First-principles data

1. orthorhombic PbSe (lead(II) selenide) (No. 63), two-dimensional (2D) nanosheet, 2-layer: rev-vdW-DF2 VBM depth below vacuum 4.63 eV
2. orthorhombic NiCoB2 (No. 31): LDA DOS within ~0.2 eV of EF 0.451 states/eV per atom